DFT results

Task: estimate the AM05 result for YCuTe2O8 [P-1].
Answer: density of states within about 0.4 eV of the Fermi energy 0.229 states/eV per atom

Q: What does BLYP give for BaAuCuGe2 [I-4m2]?
A: The density of states within about 0.2 eV of the Fermi energy is 0.381 states/eV per atom.

Task: estimate the vdW-DF-cx result for TaSi4C5 [P3m1].
Answer: volume per atom 11.2 Å³ per atom

Task: estimate the PET-MAD-S 1.6 (machine-learned potential) result for HfPd2Al [P63/mmc] (remark: without LO-TO splitting).
Answer: highest phonon wavenumber at q = 0 (without LO–TO splitting) 322 cm-1

Q: What does GGA-PBEsol give for Pb4SnTe5 [R-3m]?
A: The volume per atom is 33.0 Å³ per atom.

Task: estimate the GGA-PBEsol result for NaSnSb [R3m].
Answer: volume per atom 31.3 Å³ per atom

Q: What does HSE06 give for YInSc2Te2 [P4mm]?
A: The volume per atom is 26.5 Å³ per atom.

Task: estimate the r²SCAN result for Zr2InZn6 [P6/mmm].
Answer: ΔEf -0.20 eV/atom

Task: estimate the SevenNet-l3i5 (machine-learned potential) result for BaAu2Si [Pmmn].
Answer: softest optical mode frequency at q = 0 (negative if unstable) 33.94 cm-1

Task: estimate the HSE03 result for Y3IrNi2 [P4/mmm].
Answer: K0 98 GPa

Task: estimate the TM result for YIn2S3 [P-3m1] (at the lattice parameters of YSc2S3).
Answer: density of states within about 0.2 eV of the Fermi energy 0.512 states/eV per atom

Task: estimate the r²SCAN result for β′-MoO3 [P21/c] (+1% (001) biaxial strain).
Answer: softest optical mode frequency at q = 0 (negative if unstable) 35.80 cm-1, average high-frequency dielectric constant 5.378 and zero-frequency electronic refractive index (directional average) 2.319
In experiments on unstrained MoO3 (Pnma), the electronic permittivity is 5.31 and the refractive index is 2.3.